crystal  symmetry  system  functional  result
AlZrTaO6  P321  -  r²SCAN  formation enthalpy -3.35 eV per atom
Pd3Zn23  P-6  -  r²SCAN  bulk modulus B_0 109 GPa
MnTi3O8  P2/m  -  r2SCAN+U  crystal density 4.45 g cm⁻³; energy relative to competing phases 11 meV/atom
CsHfW2Si6N12  P-62m  (0001) surface plane, slab: large  learned potential, on a structure that it relaxed and DFT didn't  ΔE_O* (MLFF energy and relaxation, not DFT-relaxed) 0.11 eV
Lu12V8C19  R-3m  interstitial H  r²SCAN  binding energy for single-H insertion 1.09 eV; lattice volume expansion due to a single hydrogen interstitial -1.2 Å3; change in the cell's net magnetic moment due to a single hydrogen interstitial 0.00 μ_B
PdMo13S26  R3  neutral point defect Vac_S, in the sulfur-rich limit  HSE06+D3  defect formation energy 1.09 eV
Pd12GaTe20Cl3  P-3m1  -  r2SCAN+rVV10  mean atomic volume 26.3 Å³/atom
ZnAl6SiP8  P3m1  -  HSE  computed band gap 1.57 eV
Be5TiN4  Pmma  -  r²SCAN  modulus of elasticity in shear 188 GPa; E 443 GPa
Cd4Te2SeS  Pc  -  r2SCAN+rVV10  modulus of elasticity in shear 14 GPa; E 39 GPa
TlBaBiTeO6  P4/nmm  -  r²SCAN  crystal density 8.33 g cm⁻³; E_coh 4.19 eV per atom
InTi3N2  P6_3/mmc  -  r²SCAN  formation enthalpy -1.45 eV per atom
Ba2V2O7  P-1  (010) surface  r²SCAN  E_surf 0.41 J m⁻²
CdBeO2  Pna21  -  HSE  formation enthalpy -1.87 eV per atom
rubidium aluminum tungstate (RbAlW2O8)  P-3m1  -  r²SCAN  magnetization M 0.00 μ_B/atom
KTl7U2O10  P1  -  r²SCAN  mean atomic volume 19.8 Å³/atom